* underdense amorphous InGaZnO4 of density 5.24 g/cm³, Ga atom (bonded to 4 O; 3.85 Å from the defect) at an O vacancy holding one H (charge +1; as H on metal; the missing O was bonded to 1 In, 1 Ga and 1 Zn; nearest metals In at 2.1 Å, Zn at 2.4 Å, Ga at 3.3 Å, In at 3.5 Å and Zn at 3.7 Å): r²SCAN (remark: such values missed their lab check; a learned potential made the glass; includes a lasting rearrangement of the glass) quadrupole coupling C_Q of ⁷¹Ga -17.4 MHz, field-gradient asymmetry η 0.79